DFT results

According to HSE06 hybrid DFT, the (10-10) surface plane of Ba2Ag in P-3m1, #164 (16.4 Å film) has a work function of 2.26 eV.
According to r2SCAN meta-GGA, P on the Te site (site 3 of 3) in a sheet of ScSb5Se6Te3 (1 in 9) (remark: doubtful) has a work function of 5.07 eV.
At the HSE06 hybrid DFT level, a (11-20) slab of W2C (about 10 Å thick) shows a work function of 3.72 eV.
At the DFT-LDA level, the (100) surface plane of ZrIrCu in Cmcm, #63 (4.2 Å film) shows a work function of 4.56 eV.
At the rev-vdW-DF2 level, the (0001) surface plane of Au2Ga2Sn in P6_3/mmc, #194 (19.1 Å film) shows a work function of 4.36 eV.
At the DFT (PBEsol) level, a (010) slab of TaWSi (about 9 Å thick ({100} on the underlying tetragonal axes), with Nb for the outermost Ta) shows a work function of 3.99 eV.
According to PBEsol+SOC, the (100) surface plane of Fe2PdNi2 in P4/mbm, #127 (6.7 Å film) has a work function of 4.47 eV.
According to HSEsol, the (001) surface plane of LaAgCu in C2/m, #12 (11.5 Å film) has a work function of 3.71 eV.
At the HSE06 hybrid DFT level, a (110) slab of Co4Cu (about 12 Å thick ({210} on the underlying cubic axes), with Pt for the outermost Co) (remark: doubtful) shows a work function of 4.51 eV.
According to HSE06 hybrid DFT, a (11-20) slab of Ag3Al (about 9 Å thick, with Mg for the outermost Ag) (remark: doubtful) has a work function of 3.23 eV.
According to vdW-DF3-opt1, the (100) surface plane of Ag4Al7 in C2/m, #12 (9.1 Å film) has a work function of 4.15 eV.
According to DFT (PBEsol), the (10-10) surface plane of Mg3Ir2CuIn3 in P-62m, #189 (13.2 Å film) has a work function of 4.18 eV.
According to r2SCAN meta-GGA, the (110) surface plane of CoNi2B in Cmcm, #63 (5.2 Å film) (remark: doubtful) has a work function of 4.78 eV.
According to r2SCAN meta-GGA, the (110) surface of La4Ir2Rh in C2/m (12.2 Å film) has a work function of 2.55 eV.
According to r2SCAN meta-GGA, the (10-10) surface of Mg2Si in P-62m (12.2 Å film) has a work function of 3.59 eV.
At the HSE06 hybrid DFT level, the (001) surface plane of Pd5Te2 in C2/m, #12 (11.8 Å film) (remark: doubtful: a label or description may not fit the structure that was computed) shows a work function of 4.69 eV.
According to HSE12s, the (0001) surface of Ti3Mo2 in R-3m (9.1 Å film) has a work function of 3.59 eV.
According to r2SCAN+SOC, the (10-10) surface plane of Mg3La3Au2In in P-62m, #189 (13.1 Å film) has a work function of 2.79 eV.
At the SG4 level, the (11-20) surface plane of AgNiS2 in P6_3/mmc, #194 (6.6 Å film) shows a work function of 5.09 eV.
According to r2SCAN meta-GGA, the (311) surface plane of A15 W (3.6 Å film) has a work function of 4.64 eV. When W (Im-3m) is measured, the work function is 4.55 eV ((311) face, 300 K, thermionic electron beam method).
At the TM level, a (010) film of Mg3In2Ga (about 14 Å thick ({110} on the underlying tetragonal axes), with Ge for the outermost Ga) shows a work function of 3.77 eV.
At the DFT (PBEsol) level, the (010) surface of ZrTi2Nb6 in C2/m (6.9 Å film) shows a work function of 4.61 eV.
According to r2SCAN meta-GGA, the (010) surface of RhAsTe in P21/c (9.3 Å film) has a work function of 4.84 eV.
According to PBEsol+SOC, a free-standing 2D crystal of TaMn2S6 in C2/m, #12 (1 layer) has a work function of 5.48 eV.
According to r2SCAN+SOC, the (110) surface plane of Y2AgSe in Cmcm, #63 (3.9 Å film) has a work function of 2.90 eV.
According to r2SCAN meta-GGA, a (110) slab of Pd2AuZn (about 9 Å thick, with Mg for the outermost Au) (remark: doubtful) has a work function of 4.18 eV.
According to optB88-vdW, the (100) surface plane of PtZn3 in Pmmn, #59 (4.4 Å film) has a work function of 4.28 eV.
According to mBEEF, a (001) slab of Ca2In2Bi3 (about 10 Å thick ({0001} on the underlying hexagonal axes)) has a work function of 4.21 eV.
According to r2SCAN meta-GGA, the (100) surface plane of Ni6SnTe2 in I4mm, #107 (5.6 Å film) has a work function of 4.57 eV.
According to HISS, the (110) surface of FeCoNi3 in I4mm (3.5 Å film) (remark: doubtful: the cells may be in different spin or electronic states, so their differences needn't come from the stated change) has a work function of 4.16 eV.
According to r2SCAN meta-GGA, the (101) surface plane of TiAu4 in I4/m, #87 (13.5 Å film) has a work function of 5.06 eV.
At the r2SCAN+SOC level, the (10-10) surface of TiRhAs in P-62m (16.7 Å film) shows a work function of 3.90 eV.